transition-state theory on r²SCAN+rVV10 with RPBE's prefactor gives a lone Co adatom at a B-type step edge on the Co(0001) surface (remark: this method missed its lab check on barriers; the prefactor is assumed, and may be tenfold off) a rate per path of descending the step by exchange (25 °C) of 1.8e+10 s⁻¹ and a rate per path of descending the step by exchange (100 °C) of 4.8e+10 s⁻¹.
transition-state theory on r²SCAN+rVV10 predicts that Co adatom at a close-packed Cu(100) step (remark: this method missed its lab check on barriers; the prefactor is assumed, and may be tenfold off) has a rate per path of descending the step by exchange (25 °C) of 570 s⁻¹, a rate per path of descending the step by exchange (100 °C) of 53000 s⁻¹, a rate per path of descending the step by exchange (250 °C) of 9.4e+06 s⁻¹ and a rate per path of descending the step by exchange (400 °C) of 1.7e+08 s⁻¹.